| Crystal | Case | Theory | Remark | Stable charge state with the Fermi level at the VBM of monolayer WSe2 [e] | Lowest-energy charge state when the Fermi level is at the conduction band edge of the WSe2 monolayer [e] |
|---|---|---|---|---|---|
| Se vacancy with added F near the interface of h-BN on monolayer WSe2 | 1L-WSe2 side of interface 1, defect-interface separation 1.6 Å | r2SCAN+rVV10 | one site in one model; shallow levels aren't counted; includes a wider rearrangement of the stack | 1 | -1 |